Computed values

* Si<sub>0.5</sub>Ge<sub>0.5</sub>(100)-p(2×2) (clean, asymmetric-dimer model), surface Si atom (bonded to 3 Ge, and to O of the adsorbate; 0.6 Å below the adsorbate-free surface's top heavy atom) beside intact adsorbed CO2, areal coverage of 0.82 per square nanometer: r2SCAN+rVV10 (remark: one random arrangement of the alloy) bond length Si-Ge 2.38 Å, bond length Si-O (to the adsorbate) 1.73 Å